DFT results

tetragonal FePd4Pt4(110) slab [I4/mmm], film thickness 11.6 Å
functional: DFT (LDA)
net magnetic moment μ: 0.6 μB/atom

Nb5Te4 [I4/m], Sc substituting for Nb (7-fold site), 1 in 15
functional: vdW-DF2
DOS within ~0.4 eV of E_F: 0.500 states/eV per atom

monoclinic N3Ti2Zr2 [C2/m]
functional: DFT-HSE06
theoretical electronic band gap: 0.0 eV

trigonal Ge2SiTi3Zr3 [P31m], neutral titanium vacancy, simulation box of 27 atoms
functional: DFT (LDA)
DOS within ~0.4 eV of E_F: 0.884 states/eV per atom